Calculated properties

Formula & Space group & System & Theory & Result \\
\hline
orthorhombic AgCNS & Pnnm & substitutional Se on the Ag site, 1 of 8 replaced & DFT-PBEsol & lattice constant a 7.323 Å; lattice constant b 10.94 Å; lattice constant c 3.913 Å; mean distance from the doped site to its nearest neighbour 1.808 Å; change in volume per atom -0.914 % \\
RbBiH & P-1 & - & DFT-PBEsol & lattice constant a 4.966 Å; lattice constant b 5.785 Å; lattice constant c 7.266 Å; density 5.147 g/cm³; mean distance to the nearest neighbour 2.199 Å; mean distance from Rb to its 3 nearest neighbours 3.041 Å \\
MgSc2CSb & P4/mmm & - & DFT (r2SCAN) & lattice constant a 4.562 Å; lattice constant c 4.345 Å \\
ordered Sn0.25Ge0.625Si0.125 & Pmm2 & substitutional Ga on the Si site, 1 of 4 replaced & DFT (r2SCAN) & lattice constant a 4.158 Å; lattice constant b 4.123 Å; lattice constant c 11.85 Å; mean distance from the doped site to its 4 nearest neighbours 2.545 Å; change in volume per atom 0.156 % \\
Rb3OI & Pm-3m & substitutional Se on the I site, 1 of 8 replaced & DFT (r2SCAN) & lattice constant a 5.547 Å; mean distance from the doped site to its 12 nearest neighbours 3.740 Å; change in volume per atom -1.550 % \\
TaNbW2C3 & R3m & - & DFT (r2SCAN) & lattice constant a 3.081 Å; lattice constant c 30.13 Å \\
TiAu & P4/mmm & - & DFT (r2SCAN) & lattice constant a 2.907 Å; lattice constant c 3.958 Å \\
CaPd2NiGa4 & R-3m & substitutional Pt on the Pd site, 1 of 8 replaced & DFT (r2SCAN) & lattice constant a 4.193 Å; lattice constant c 26.82 Å; mean distance from the doped site to its 7 nearest neighbours 2.584 Å; change in volume per atom 0.000 % \\